{"compound": "Si(110), with one H on each top Si atom", "system": "etch step (*Si)(*SiH)2Si• + Cl2(g) → (*Si)(*SiH)2SiCl + Cl(g) (the dangling bond taking Cl from Cl2), 1.25 nm² cell", "method": "r2SCAN+rVV10", "remark": "other bonds change too; without the halogen atom's spin-orbit coupling", "ΔE_ZPE (separated reactants → separated products) [eV]": 0.01}